Simulation summary

[r²SCAN ΔSCF] aluminium nitride, selenium replacing nitrogen, charge +1, atom: N with 5 Al at 1.92 to 2.48 Å, 4.8 Å from the defect (remark: such values missed their lab check): N 1s XPS chemical shift relative to the defect-free host = 0.71 eV, initial-state contribution to the N 1s core-level shift relative to the perfect crystal = 0.83 eV, screening contribution to the N 1s binding-energy shift with respect to the pristine crystal = -0.12 eV
[transition-state theory on r²SCAN+rVV10] bare TiN(100) surface, reaction [C5H7O2]* + Ru(tmm)(CO)3 → [C5H7O2]Ru(tmm)(CO)2* + CO (Ru(tmm)(CO)3 = tricarbonyl(trimethylenemethane)ruthenium) at a full inhibitor layer of acetylacetone (enol) (bound by Hacac → C5H7O2* + ½ H2; 3.4 per nm²), less one molecule per cell,, 10 Pa gas pressure, 1.78 nm² cell (remark: not checked against measurements; a structure isn't fully relaxed; from a constrained structure, not a true saddle; its electronic state is in doubt; the final products' energy is unknown; with estimated vibrations): lg(r_net / s⁻¹) per site, competing pathways excluded, T = 150 °C = -25.8, lg(r_net / s⁻¹) per site, competing pathways excluded, T = 250 °C = -21.4, lg(r_net / s⁻¹) per site, competing pathways excluded, T = 350 °C = -18.3
[ωB97M-V/C-PCM//B3LYP-D4] Si-Ge bond breaking by F⁻(aq) in SiGe modeled as a SiH(SiH3)2-GeH3 cluster, plus 3 explicit H2O, etchant conc. 1 M, proceeding associatively (remark: this method missed its lab check): ΔG of the reactant complex vs. separated reactants (25 °C) = 43.6 kJ mol⁻¹, Gibbs free energy of the first transition state (Si-F bond formation) relative to the separated reactants at 25 °C = 49.2 kJ mol⁻¹, relative free energy ΔG of the adduct IM1 at 25 °C (separated reactants taken as zero) = 42.9 kJ mol⁻¹, Gibbs free energy of the second intermediate (bond cleaved, new group on the central atom) relative to the separated reactants at 25 °C = 72.6 kJ mol⁻¹, relative Gibbs energy of TS3 at 25 °C (Si-O bond formation and H transfer, separated reactants = 0) = 82.7 kJ mol⁻¹, relative free energy of the product complex (PC) at 25 °C, with the sum of the isolated reactants set to zero = -4.0 kJ mol⁻¹
[r2SCAN meta-GGA] ruthenium metal, substitutional molybdenum dopant (remark: the same calculation in PBEsol missed its lab check): V_rel = 1.9 Å³, slope of the defect formation energy versus biaxial strain in the (001) plane (tensile positive) = -52 meV/%, strain coefficient of the formation energy for uniaxial stress along [100], tension positive = -19 meV/%